Simulation summary

With PET-OMat-S (machine-learned potential), we obtain for high-temperature clinoenstatite (MgSiO3) [C2/c] (-1% biaxial strain in the (010) plane) an energy relative to the unstrained cell of 1.536 meV/atom and a mean in-plane stress, positive in tension of -2.407 GPa. With PET-OMat-S (machine-learned potential), we obtain for Ga1 In3 N4 [Pm, #6] (+1.6% strain along the [010] axis, no transverse cell relaxation) an energy relative to the unstrained cell of 2.493 meV/atom and a uniaxial stress, positive in tension of 3.288 GPa.